Simulation summary

Calculations on Li4CaSeI4 in P3m1 with r²SCAN yield a cell volume per atom of 31.1 Å^3/atom.